Calculations on O diffusion into the Rh(111) surface (1.8 O/nm², most stable site at depth ≤ 2.15 Å → most stable site at 2.15–4.3 Å depth) with RPBE on rescaled rev-vdW-DF2 geometries yield an overall classical barrier height (ZPE excluded) of 2.04 eV. With r2SCAN+rVV10, we obtain for the removal of one surface atom as NiBr2(g) on Br/NiAl(110) with 17.3 Br atoms nm⁻² adsorbed on the originally clean surface (simulation cell with a 0.92 nm² cross-section parallel to the surface) (remark: not checked against measurements; a rebuilt layer, which a real surface needn't reach; an upper bound) a removal energy at the easiest site found, with any ligands taken from the surface of 2.72 eV. Calculations on the gas-phase ion-pair formation e⁻ + TaF5(OMe2) → TaF5⁻ + Me2O⁺ + e⁻ with PBE0-D3(BJ)//ωB97X-D3(BJ) (remark: not checked against measurements) yield an E_th (thermochemical, 0 K) of 9.49 eV. Calculations on the reaction Ni* + 2 Cl* + 2 THF(g) → Ni vacancy + NiCl2(THF)2(g) at a top Ni atom (originally bonded to 5 Cl) on (10-14) NiCl2 (simulation cell with a 1.44 nm² cross-section parallel to the surface) with HSE06-D3(BJ)//r2SCAN+rVV10 (remark: not checked against measurements) yield a net reaction energy per atom removed of 1.44 eV. Calculations on an O atom (bonded to 4 In; 3.42 Å from the defect) at an O vacancy (charge 0; the missing O was bonded to 3 In and 1 Ga; nearest metals In at 1.8 Å, Ga at 1.9 Å, In at 2.6 Å, In at 3.4 Å and In at 3.6 Å) in amorphous In-Ga-Zn oxide (In:Ga:Zn = 2:1:1) with HSE06 on r2SCAN geometries (remark: such values missed their lab check; a learned potential made the glass) yield a ¹⁷O quadrupole coupling constant (C_Q) of 3.70 MHz. Calculations on the reaction WO2I2* → WO2I* + I* on Si-terminated tetragonal WSi2(112) with rev-vdW-DF2 (remark: the saddle is mainly another motion than the bond's breaking) yield a length of the breaking W-I bond in the transition state of 3.01 Å, an abs(ν_imag) at the TS, rigid slab of 74 cm⁻¹, a net atomic Bader charges summed over the adsorbate in the transition state of -2.67 e and a ΔE_ZPE‡ for the forward reaction of -0.01 eV. Calculations on H2 adsorbed on amorphous TiO2 surface with 4.1 OH groups per nm² after bis(ethylcyclopentadienyl)ruthenium reacts with O-H* to form O-Ru(EtCp)* and release ethylcyclopentadiene (supercell area 1.46 nm², p_gas = 10 Pa) with transition-state theory on rev-vdW-DF2//r2SCAN+rVV10 (remark: not checked against measurements; includes a rearrangement of the surface; one patch of a glass that a learned potential made; the adsorbed molecule has a nearly broken bond) yield a log10 of the fractional coverage of physisorbed or chemisorbed intact molecules in equilibrium with the gas at 250 °C, not counting reactions of -9.1. With LAK on r2SCAN geometries, we obtain for an In atom (bonded to 5 O and 1 H; to 6 O without the defect; 1.96 Å from the defect) at interstitial H (charge -1; as H on metal; nearest metals In at 1.9 Å, In at 2.0 Å, Ga at 2.6 Å, In at 2.9 Å and Ga at 3.4 Å) in amorphous indium gallium oxide with an atomic In:Ga ratio of 1:1 (remark: such values missed their lab check, which had only other elements; a learned potential made the glass; usually not the lowest form at this charge; includes a lasting rearrangement of the glass) a QCC C_Q for In-115 of 135 MHz. Calculations on the reaction Si-N + HF → Si-F + H-N of one molecule with one Si-N bond in amorphous SiOCN with 11 at.% H (Si40O40N18C10H14 model) (one representative 1.72 Å bond, attacked Si coordinated by 2 O and 2 N, leaving N by 3 Si at 122° and 127° to that bond) with r2SCAN on r2SCAN+rVV10 geometries (remark: barely checked against measurements; the glass is a bond-switching model; probably about 0.2 eV too low, to judge by coupled cluster on molecules; the attacked bond doesn't fully break) yield an E_TS (vs. free gas + empty glass) of 1.06 eV and an E_act with respect to the molecule's most favorable state next to the bond of 1.35 eV. Calculations on interstitial W inside the layer in free-standing monolayer 2H-WTe2 with r2SCAN+rVV10 + spin-orbit coupling (remark: such values missed their lab check) yield an E(+/0) - E_VBM of -0.07 eV, an E_CBM - E(+/0) of 0.93 eV, a charge-state transition energy E(+1/0) on the absolute vacuum scale of -4.66 eV, an E(0/-) - E_VBM of 0.94 eV, an E_CBM - E(0/-) of -0.09 eV and a charge-state transition energy E(0/-1) on the absolute vacuum scale of -3.65 eV. Calculations on decohesion at a (10-10) layer of interstitial hydrogen atoms in AlN (aluminum nitride) (P6_3mc, No. 186) (wurtzite phase, H areal density 1.62 nm⁻², i.e. 1 per 4 in-plane primitive cells, no net charge, cleavage between atomic layers separated by 1.79 Å, mixed Al/N termination on each side) with r2SCAN yield a max. atomic magnetic moment (rigid opening displacement δ = 0.25 Å) of 0.30 μB, a max. atomic magnetic moment (rigid opening displacement δ = 0.45 Å) of 0.29 μB, a max. atomic magnetic moment (rigid opening displacement δ = 0.65 Å) of 0.28 μB, a max. atomic magnetic moment (rigid opening displacement δ = 0.9 Å) of 0.26 μB, a max. atomic magnetic moment (rigid opening displacement δ = 1.4 Å) of 0.23 μB and a max. atomic magnetic moment (rigid opening displacement δ = 2.2 Å) of 0.19 μB. Calculations on gaseous Ni(CO)(PH3) (name: carbonyl(phosphine)nickel) with ωB97X-D3(BJ) yield a Hirshfeld charge of the nickel atom of -0.15 e, a Hirshfeld (stockholder) charge of bound CO of -0.07 e and a phosphine Hirshfeld charge of 0.21 e. With r2SCAN on r2SCAN+rVV10 geometries, we obtain for a Mo atom (in Cl4HMoO; bonded to O and 4 Cl, and to O of the surface) of the adsorbed product of the step O-H* + MoOCl4 → O-MoCl4(OH)* on (101) face of alpha-cristobalite SiO2 carrying 4.9 hydroxyls per square nanometre as single silanols (θ = 0.61 nm⁻²) (remark: the product may have lower forms; less sure, as electrons probably drifted into a level that the hole pulls down) a Q_Bader of Mo (final state, incl. core-hole charge) of 2.12 e and a Bader electron gain ΔN of the adsorbate in response to core ionization (overestimates the transferred charge) of 0.39. With DD-PBE0, we obtain for an O vacancy holding two H in amorphous In-Ga oxide (In:Ga = 2:1) (remark: a learned potential made the glass; not checked against measurements; in r2SCAN it would probably ionise first at most sites) a standard deviation over sites of the lowest single-hop migration barrier for H moving between metal atoms, charge state 0 of 0.49 eV. Calculations on a Zn atom (bonded to 4 O; 2.56 Å from the defect) at interstitial H (charge -1; as a hydroxyl; nearest metals Zn at 2.4 Å, Zn at 2.5 Å, Zn at 2.6 Å, In at 3.1 Å and Ga at 3.3 Å) in a-InGaZnO4 at a low density of 5.24 g/cm³ with HSE06 on r2SCAN geometries (remark: such values missed their lab check; a learned potential made the glass; metals trap two of the electrons, and in HSE06 such forms are almost never as stable as charge +1; includes a lasting rearrangement of the glass) yield a ⁶⁷Zn NMR quadrupolar coupling parameter C_Q of -33.6 MHz. With HSE06 + Boltzmann transport with a constant mean free path, we obtain for LiPd (P-6m2, No. 187) (r2SCAN-relaxed structure) (remark: the same calculation in r2SCAN missed its lab check; so anisotropic that a polycrystal's value can lie far from the mean) an effective carrier density derived from the magnitude of the averaged Hall coefficient at 295 K of 2.98 ×10²² cm⁻³ and a ratio of Hall mobility to mean free path (in nm) at 295 K of 1.69 cm² V⁻¹ s⁻¹. Calculations on the gas-phase dissociative ionization e⁻ + CH2OMe → HCHO + CH3⁺ + 2 e⁻ (parent molecule: methoxymethyl radical) with PBE0-D3(BJ)//ωB97X-D3(BJ) (remark: not checked against measurements) yield an E_th (thermochemical, 0 K) of 10.50 eV. Calculations on the reaction N-[C4H8O]* + Hf(NMe2)4 → N-Hf(NMe2)3* + [C4H8O]NMe2* (Hf(NMe2)4 = tetrakis(dimethylamido)hafnium) at a full inhibitor layer of butanal (bound by butanal → C4H8O*; 0.9 per nm²) on amorphous Si3N4 with 4.3 NH2 and 4.3 NH per nm² (1.16 nm² cell, gas at 10 Pa) with transition-state theory on r2SCAN+rVV10 (remark: not checked against measurements; its edge-sharing tetrahedra may be unusually reactive; one patch of a glass that a learned potential made; the product can fall back, so it assumes a further step that takes 1 s; the slab has a lower form; with estimated vibrations) yield a log10(r_net / s⁻¹) per site at 150 °C, competing reactions neglected of -22.5, a log10(r_net / s⁻¹) per site at 250 °C, competing reactions neglected of -19.6 and a log10(r_net / s⁻¹) per site at 350 °C, competing reactions neglected of -18.2. Calculations on Al(CH3CH(CH2)CH3)Cp adsorbed on Al/Co-terminated CoAl(110) with rev-vdW-DF2 (remark: this method missed its lab check; the program warned about an electronic state) yield a formation energy with Al(s), CH4(g) and H2(g) as reference states of 5.36 eV. Calculations on an added K atom in a-Si4O5N2 (q = +1, mean over supercells) with PBEsol on r2SCAN geometries (remark: not checked against measurements; a learned potential made the glass) yield an E_m (10 Å, from lowest-energy site) of 1.80 eV. With RPBE//rev-vdW-DF2, we obtain for the reaction Ru(C2H5)Cl3* + H* → RuCl3* + C2H6* on Ru(0001) (remark: only an estimate, as no saddle converged; further bonds break past the saddle) a barrier height from the separately adsorbed reactants of 0.69 eV. Calculations on the gas-phase reaction MoO2Br2 + Si(OH)(NH2)3 → MoO(OSi(NH2)3)(OH)Br2 (second reactant: a molecular model of a silanol on nitride; surface modeled: silicon nitride) with ωB97X-D3(BJ) yield a Hirshfeld partial charge on the Mo atom of the first reactant of 0.83 e, a bond distance d(H–O) (reactant 2, reacting bond) of 0.96 Å and a MBO of the reacting H–O bond in reactant 2 of 0.94. Calculations on a free-standing (100) film of 6 cation layers cut from polar orthorhombic (Pca21) ZrO2 (polar axis c, with 3 H2O taken up on each face per 26 Å² cell) with HSE06 on r2SCAN+rVV10 geometries (remark: not checked against measurements; some molecules are loosely bound and turn easily; sensitive to the arrangement of H; the k-mesh can miss a band edge) yield a surface ionization potential on the side where the vacuum level lies higher of 7.47 eV, an IE (lower-E_vac face) of 7.43 eV, an electron affinity χ on the side with the higher vacuum level of 1.78 eV, an EA (lower-vacuum-level face) of 1.74 eV and a calculated bandgap (counting any surface states) of 5.69 eV. With B2GP-PLYP-D3(BJ)//ωB97X-D3(BJ), we obtain for electron attachment to an isolated AlF(NH2) molecule with dissociation into neutral AlF and the NH2⁻ anion (remark: not checked against measurements) an E_th (thermochemical, 0 K) of 1.73 eV. Calculations on an O atom (bonded to 1 In, 1 Ga and 1 Zn; 3.52 Å from the defect) at an O vacancy holding one H (charge +1; as H on metal; the missing O was bonded to 2 In and 1 Ga; nearest metals Ga at 1.7 Å, In at 2.1 Å, In at 3.3 Å, In at 3.5 Å and Ga at 3.6 Å) in amorphous In-Ga-Zn oxide (In:Ga:Zn = 2:3:1) with LAK on r2SCAN geometries (remark: such values missed their lab check; a learned potential made the glass) yield a ¹⁷O quadrupole coupling constant (C_Q) of 4.73 MHz. Calculations on a Cr_{Zn} center in wurtzite zinc(II) oxide (charge +2, spin 1, about C3v symmetry, nucleus: O with 1 Cr at 1.78 Å and 3 Zn at 2.11 to 2.13 Å, 1.78 Å from the atom with the most spin, mean of 3 alike) with HSE06 yield a principal component of A(¹⁷O) with the smallest absolute value of -2.37 MHz, an oxygen-17 hyperfine interaction tensor eigenvalue with the middle absolute value of -4.11 MHz, a ¹⁷O principal hyperfine coupling constant (largest in magnitude) of 9.90 MHz and a core-polarization contribution to the ¹⁷O isotropic hyperfine coupling constant of 0.37 MHz. With r2SCAN+rVV10, we obtain for an unsupported (001) thin film of β-phase (C2/m) Ga2O3 with a thickness of 6 cation layers (indexed on a 12.2 × 3.0 × 5.8 Å cell, 2×1 cell, with 1 × (3 O replaced by 2 N) on each face per 37 Å² cell) (remark: not checked against measurements) an average bond length in cation layer 1 from the surface (averaged over both surfaces) of 1.890 Å, an average bond length in cation layer 2 from the surface (averaged over both surfaces) of 1.933 Å and an average bond length in cation layer 3 from the surface (averaged over both surfaces) of 1.933 Å. Calculations on a C atom (in C2H5S; bonded to 3 H and C) of reacted EtSH (split into C2H5S (on Ga) and H (on N)) on bare GaN(10-10) (coverage 1.01 per nm²) with r2SCAN on r2SCAN+rVV10 geometries (remark: other products may be lower) yield a net Bader charge of the carbon atom in the ground state of 0.03 e, a Q_Bader of C (final state, incl. core-hole charge) of -1.07 e and a Bader electron gain ΔN of the adsorbate in response to core ionization (overestimates the transferred charge) of 0.17. With transition-state theory on PBE0-D3(BJ), we obtain for the gas-phase reaction Li(dmap) + H2O → Li(OH) + Hdmap (dmap: 1-dimethylamino-2-propoxo) (remark: not checked against measurements; the saddle lies below the separated products; the reactants first form a complex; the barrier from the reactants' complex may be much higher) a log10 of the pseudo-first-order rate coefficient (s⁻¹) at 200 °C under 100 Pa of the co-reactant of 2.3, a log10 of the pseudo-first-order rate coefficient (s⁻¹) at 300 °C under 100 Pa of the co-reactant of 3.2 and a log10 of the pseudo-first-order rate coefficient (s⁻¹) at 400 °C under 100 Pa of the co-reactant of 3.8. With r2SCAN, we obtain for wz-Al0.83Sc0.17N with a cation-site In concentration of 12.5% (unstressed single-domain crystal, disorder represented by a single Al34Sc8In6N48 quasirandom cell) (remark: not checked against measurements) a stress-form piezoelectric constant (e33) of 1.73 C/m2, a stress-form piezoelectric constant (e31) of -0.63 C/m2, a stress-form piezoelectric constant (e15) of -0.31 C/m2 and an e31,f of -1.37 C/m2. Calculations on the reaction [C4H4N]* + MoO2Cl2 → Cl* + [C4H4N]MoO2Cl at a full inhibitor layer of pyrrole (bound by pyrrole + OH* → C4H4N* + H2O; 2.7 per nm²), less one molecule per cell, on amorphous Al2O3 surface with an OH density of 7.2 nm⁻² (supercell area 1.11 nm², p_gas = 10 Pa) with transition-state theory on rev-vdW-DF2//r2SCAN+rVV10 (remark: not checked against measurements; from a constrained structure, not a true saddle; one patch of a glass that a learned potential made; the slab has a lower form; with estimated vibrations) yield a decadic logarithm of the rate coefficient in s⁻¹ for reaction out of the adsorbed state at 400 °C of 3.8. With ωB97M-V/C-PCM//B3LYP-D4, we obtain for the aqueous cleavage of the Si-N bond of SiF3-NH2 (a cluster model of silicon nitride) by acid hydrolysis with H3O⁺ (3 further explicit waters, etchant at 1 mol/L, associative path) (remark: this method missed its lab check; a structure keeps a stray imaginary mode; probably too high, as the hydronium must stay beside the bond) a free energy of the third activated complex (H transfer) relative to the sum of the individual reactant free energies at 25 °C of -12.3 kJ/mol.